DD-PBE0 gives CaMg2As2 in P-3m1, #164 (in the unit cell of CaMg2P2) a computed Eg of 1.79 eV.